crystal; case; theory; remark; ε(+4/+2) relative to the valence band maximum of bixbyite In₂O₃ [eV]
substitutional C on the O site near the amorphous Al₂O₃/bixbyite In₂O₃(001) interface; 6.2 Å deep in bixbyite-phase In₂O₃, relative to interface 1; HSE06 hybrid DFT; "one site in one model; a nearby site is lower; a lower state of another sort isn't counted; includes a wider rearrangement of the stack; an unsure charge correction; this method missed its lab check"; 2.38